Calculated properties

Calculations on the reaction Mo(N(CH3)2)4* → Mo(CH3NCH2)(N(CH3)2)3* + H* on Mo(110) precovered with 9.1 NH per nm² (slab area 1.75 × 10⁻¹⁴ cm² per cell) with harmonic transition-state theory on RPBE//rev-vdW-DF2 (remark: the layer rearranges into a higher form than its reference, and a lower one may exist; may be too fast, as any rise to the separated fragments isn't counted; the reactant is unbound in this method, so this means little) yield a log10 of the forward rate constant in s⁻¹ at 200 °C of 6.3, a log10 of the forward rate constant in s⁻¹ at 300 °C of 7.4 and a log10 of the forward rate constant in s⁻¹ at 400 °C of 8.2.

With harmonic transition-state theory on r2SCAN+rVV10//rev-vdW-DF2, we obtain for scission of surface-bound CCHCHCCHCC into surface-bound CHCHC and CCHCC on Ru(10-15) (remark: the same calculation in rev-vdW-DF2 missed its lab check on barriers) a log10 of the forward rate constant in s⁻¹ at 200 °C of 0.3, a log10 of the forward rate constant in s⁻¹ at 300 °C of 2.6, a log10 of the forward rate constant in s⁻¹ at 400 °C of 4.2 and a log10 of the reverse reaction rate per site in s⁻¹ at unit coverages and 300 °C of 2.0.

Calculations on the reaction cyclo[CH2CHCHCHCHCH]* → C6H6* + H* on Rh(111) precovered with 7.9 CO per nm² (slab area 1.01 × 10⁻¹⁴ cm² per cell) with harmonic transition-state theory on r2SCAN+rVV10//rev-vdW-DF2 (remark: the same calculation in rev-vdW-DF2 missed its lab check on clean surfaces' barriers; the slab's lower magnetic state isn't used) yield a log10 of the forward rate constant in s⁻¹ at 200 °C of 10.6, a log10 of the forward rate constant in s⁻¹ at 300 °C of 11.1, a log10 of the forward rate constant in s⁻¹ at 400 °C of 11.4 and a log10 of the reverse reaction rate per site in s⁻¹ at unit coverages and 300 °C of 3.6.